Q: What does r2SCAN+rVV10 give for a C atom (bonded to O and Ru, and to 3 Ru of the surface; one of 3 alike) of intact adsorbed tricarbonyl(1,3-cyclohexadiene)ruthenium on bare Ru(0001) (coverage 0.99 per nm²) (remark: at best metastable, as a reacted form is lower)?
A: The C-O bond distance is 1.25 Å, the C-Ru bond distance is 1.99 Å, the shortest C(adsorbate)–Ru(surface) bond length is 2.13 Å, the maximum bond length r_max(C–Ru_surf) is 2.31 Å and the perpendicular height above the outermost heavy atom of the adsorbate-free substrate is 1.6 Å.

Task: estimate the r2SCAN+rVV10 result for a C atom (in a molecule with no bond to the surface; bonded to O and 2 C; one of 2 alike) of intact adsorbed acetylacetone (enol) on SiO2 (amorphous, 4.1 surface OH per nm²) (areal coverage of 0.69 per square nanometer) (remark: one small patch, and a learned potential made the glass; the surface is metastable, as it has a lower form).
Answer: C-O bond distance 1.27 Å, min. C-C bond distance 1.42 Å, maximum C–C bond length 1.49 Å and perpendicular height above the outermost heavy atom of the adsorbate-free substrate -0.1 Å

Task: estimate the PBEsol at r2SCAN's lattice result for C on O's site next to Mg on Hf's site in monoclinic HfO2 (space group P21/c) (charge 0, at a 3-fold site of O, C1 symmetry).
Answer: length of the defect's C-O bond 1.321 Å

Task: estimate the r2SCAN+rVV10 result for a C atom (bonded to O and S) of intact adsorbed COS on bare Rh(111) (coverage 1.01 per nm²) (remark: at best metastable, as a reacted form is lower).
Answer: C-O bond distance 1.15 Å, C-S bond distance 1.59 Å and perpendicular height above the outermost heavy atom of the adsorbate-free substrate 3.0 Å